Simulation summary

When an O atom (bonded to 2 Ga and 1 Zn at 1.84 to 2.05 Å) in amorphous Ga-Zn mixed oxide with a molar Ga-to-Zn ratio of 2:1 (defect-free, quenched sample 3) is calculated with r²SCAN (remark: such values missed their lab check; a learned potential made the glass), the oxygen-17 quadrupolar coupling C_Q is 6.39 MHz and the quadrupolar asymmetry parameter η$_Q$ is 0.48.
We ran r²SCAN on an O atom (bonded to 2 In and 1 Zn; to 3 In and 1 Zn without the defect; 2.80 Å from the defect) at an O vacancy with one H 2.4 Å away (charge -1; as H on metal; the missing O was bonded to 1 In and 2 Zn; the metals nearest to the vacant site are Zn at 1.5 Å, Zn at 1.6 Å, In at 2.4 Å, Zn at 2.8 Å and Zn at 2.9 Å) in amorphous In-Ga-Zn-O (In:Ga:Zn = 5:1:6) (remark: such values missed their lab check; a learned potential made the glass; it may ionize in a larger cell; metals trap two of the electrons, and in HSE06 such forms are almost never as stable as charge +1; the sign means little, as η is near 1) and found that its oxygen-17 quadrupolar coupling C_Q is 2.26 MHz and its quadrupolar asymmetry parameter η$_Q$ is 0.90.
We ran r²SCAN on an O atom (bonded to 1 In and 3 Zn at 1.96 to 2.12 Å) in amorphous In-Zn mixed oxide with a molar In-to-Zn ratio of 1:5 (defect-free, quenched sample 5) (remark: such values missed their lab check; a learned potential made the glass) and found that its oxygen-17 quadrupolar coupling C_Q is 1.96 MHz and its quadrupolar asymmetry parameter η$_Q$ is 0.87.
We ran HSE06 on r2SCAN geometries on an O atom (bonded to 1 In and 2 Ga; 3.00 Å from the defect) at interstitial H (charge +1; as a hydroxyl; nearest metals Ga at 2.4 Å, Zn at 2.5 Å, Ga at 3.2 Å, Ga at 3.3 Å and In at 3.4 Å) in a-InGaZnO$_4$ model prepared by cooling at 270 K/ps (remark: such values missed their lab check; a learned potential made the glass) and found that its oxygen-17 quadrupolar coupling C_Q is 5.85 MHz.
When an O atom (bonded to 2 In and 1 Ga; 2.14 Å from the defect) at interstitial H (charge +1; as a hydroxyl; nearest metals Ga at 2.5 Å, In at 2.6 Å, Ga at 2.6 Å, Ga at 2.7 Å and In at 2.8 Å) in amorphous In-Ga mixed oxide with a molar In-to-Ga ratio of 1:1 is calculated with HSE06 on r2SCAN geometries (remark: such values missed their lab check; a learned potential made the glass; includes a lasting rearrangement of the glass), the oxygen-17 quadrupolar coupling C_Q is 5.53 MHz.
We ran HSE06 on r2SCAN geometries on an O atom (bonded to 4 Zn; 3.77 Å from the defect) at interstitial H (charge -1; as a hydroxyl; nearest metals Ga at 2.5 Å, Zn at 2.6 Å, Ga at 2.7 Å, Zn at 2.7 Å and Zn at 2.7 Å) in amorphous Ga-Zn mixed oxide with a molar Ga-to-Zn ratio of 1:2 (remark: such values missed their lab check; a learned potential made the glass; metals trap two of the electrons, and in HSE06 such forms are almost never as stable as charge +1) and found that its oxygen-17 quadrupolar coupling C_Q is 1.75 MHz.
When an O atom (bonded to 1 In and 3 Zn; 3.07 Å from the defect) at an O vacancy holding two H (charge +2; as one H on metal and a hydroxyl; the missing O was bonded to 3 In and 1 Zn; nearest metals In at 2.0 Å, Zn at 2.3 Å, In at 2.4 Å, In at 2.8 Å and Zn at 2.8 Å) in amorphous In-Ga-Zn oxide (In:Ga:Zn = 2:1:3) is calculated with HSE06 on r2SCAN geometries (remark: such values missed their lab check; a learned potential made the glass), the oxygen-17 quadrupolar coupling C_Q is 2.31 MHz.
We ran LAK on r2SCAN geometries on an O atom (bonded to 3 In and 1 Zn; 3.31 Å from the defect) at an O vacancy holding one H (charge -1; as H on metal; the missing O was bonded to 3 In; nearest metals In at 1.9 Å, In at 2.0 Å, In at 2.7 Å, Zn at 3.0 Å and Zn at 3.1 Å) in amorphous In-Zn mixed oxide with a molar In-to-Zn ratio of 2:1 (remark: such values missed their lab check; a learned potential made the glass; it may ionize in a larger cell; metals trap two of the electrons, and in HSE06 such forms are almost never as stable as charge +1) and found that its oxygen-17 quadrupolar coupling C_Q is 2.90 MHz.
We ran HSE06 on r2SCAN geometries on an O atom (bonded to 3 In and 1 Zn; 2.57 Å from the defect) at an O vacancy with one H 3.7 Å away (charge +1; as H on metal; the missing O was bonded to 3 In and 1 Zn; the metals nearest to the vacant site are Zn at 1.6 Å, In at 2.1 Å, In at 2.6 Å, Zn at 3.0 Å and In at 3.0 Å) in amorphous In-Ga-Zn-O (In:Ga:Zn = 5:1:3) (remark: such values missed their lab check; a learned potential made the glass) and found that its oxygen-17 quadrupolar coupling C_Q is 2.54 MHz.
We ran HSE06 on r2SCAN geometries on an O atom (bonded to 2 In and 1 Ga; 3.95 Å from the defect) at an O vacancy with one H 2.2 Å away (charge -1; as H on metal; the missing O was bonded to 4 In; the metals nearest to the vacant site are In at 1.8 Å, In at 2.0 Å, In at 2.4 Å, In at 2.6 Å and In at 3.7 Å) in amorphous In-Ga-Zn oxide (In:Ga:Zn = 3:1:1) (remark: such values missed their lab check; a learned potential made the glass; it may ionize in a larger cell; metals trap two of the electrons, and in HSE06 such forms are almost never as stable as charge +1) and found that its oxygen-17 quadrupolar coupling C_Q is 5.27 MHz.
When an O atom (bonded to 1 Ga and 2 Zn; to 1 Ga and 3 Zn without the defect; 1.75 Å from the defect) at interstitial H (charge +1; as a hydroxyl; nearest metals Zn at 2.3 Å, Ga at 2.4 Å, Zn at 2.5 Å, Ga at 2.6 Å and Zn at 3.1 Å) in amorphous In-Ga-Zn oxide (In:Ga:Zn = 1:1:4) is calculated with r²SCAN (remark: such values missed their lab check; a learned potential made the glass; includes a lasting rearrangement of the glass), the oxygen-17 quadrupolar coupling C_Q is 3.80 MHz and the quadrupolar asymmetry parameter η$_Q$ is 0.21.
We ran r²SCAN on an O atom (bonded to 2 Ga and 2 Zn at 1.83 to 2.14 Å) in amorphous In-Ga-Zn oxide (In:Ga:Zn = 3:2:1) (defect-free, quenched sample 8) (remark: such values missed their lab check; a learned potential made the glass) and found that its oxygen-17 quadrupolar coupling C_Q is 3.64 MHz and its quadrupolar asymmetry parameter η$_Q$ is 0.76.
When an O atom (bonded to 4 In; 2.77 Å from the defect) at an O vacancy (charge 0; the missing O was bonded to 4 In; nearest metals In at 1.8 Å, In at 2.0 Å, In at 2.4 Å, In at 2.6 Å and In at 3.3 Å) in amorphous In-Ga mixed oxide with a molar In-to-Ga ratio of 3:1 is calculated with r²SCAN (remark: such values missed their lab check; a learned potential made the glass; it may ionize in a larger cell), the oxygen-17 quadrupolar coupling C_Q is 3.17 MHz and the quadrupolar asymmetry parameter η$_Q$ is 0.78.
When an O atom (bonded to 3 In and 1 Ga; 3.11 Å from the defect) at an O vacancy (charge +2; the missing O was bonded to 2 In and 1 Ga; nearest metals Ga at 2.0 Å, In at 2.3 Å, In at 2.6 Å, Ga at 2.9 Å and Ga at 3.7 Å) in amorphous In-Ga oxide (In:Ga = 2:1) is calculated with LAK on r2SCAN geometries (remark: such values missed their lab check; a learned potential made the glass; the sign means little, as η is near 1), the oxygen-17 quadrupolar coupling C_Q is 3.01 MHz.
We ran LAK on r2SCAN geometries on an O atom (bonded to 3 In; 2.65 Å from the defect) at an O vacancy holding two H (charge 0; as two H on metals; the missing O was bonded to 1 In and 3 Zn; nearest metals In at 2.0 Å, Zn at 2.1 Å, Zn at 2.1 Å, Zn at 2.3 Å and In at 3.3 Å) in amorphous In-Zn mixed oxide with a molar In-to-Zn ratio of 1:3 (remark: such values missed their lab check; a learned potential made the glass) and found that its oxygen-17 quadrupolar coupling C_Q is 4.53 MHz.
We ran r²SCAN on an O atom (bonded to 1 Ga and 3 Zn; 3.26 Å from the defect) at interstitial H (charge -1; as H on metal; nearest metals In at 1.8 Å, Zn at 1.9 Å, Zn at 2.5 Å, Zn at 3.0 Å and Zn at 3.0 Å) in amorphous In-Ga-Zn oxide (In:Ga:Zn = 1:3:6) (remark: such values missed their lab check; a learned potential made the glass; usually not the lowest form at this charge) and found that its oxygen-17 quadrupolar coupling C_Q is -1.86 MHz and its quadrupolar asymmetry parameter η$_Q$ is 0.42.